| Crystal | Case | Functional | Remark | Core-level Al 2p3/2 binding-energy shift (relative to the substrate's own line) [eV] | Initial-state part of the Al 2p3/2 shift (relative to the substrate's own line) [eV] | Final-state (screening) part of the Al 2p3/2 shift (relative to the substrate's own line) [eV] |
|---|---|---|---|---|---|---|
| bare, unpassivated (10-10) AlN | surface Al atom (bonded to 3 N, and to Cl of the adsorbate; 0.1 Å below the adsorbate-free surface's top heavy atom; one of 2 alike) beside intact adsorbed Si2Cl6, coverage 1.08 per nm² | r2SCAN ΔSCF on r2SCAN+rVV10 geometries | its lab check passed, but had no case like this; at best metastable, as a reacted form is lower | 0.71 | 0.64 | 0.07 |